Simulation summary

r²SCAN+D4 predicts that KNaI<sub>2</sub>Cl<sub>4</sub> (P-1, no. 2) has an electron band mass of 0.97 m₀.

r²SCAN+D3(BJ) gives InGaSSe (P63mc) an electron band mass of 0.17 m₀.

rev-vdW-DF2 predicts that RaSnCl5F (Cm) has an electron band mass of 0.48 m₀.

DFT (LDA) gives InGaAlAs<sub>3</sub> (Imm2, no. 44) an electron band mass of 0.04 m₀.